First-principles data

According to r2SCAN+rVV10, C3H10N2O5 (Pna21) has a hole eff. mass (c direction) of 9.4 mₑ and a hole effective mass along [100] of 18 mₑ.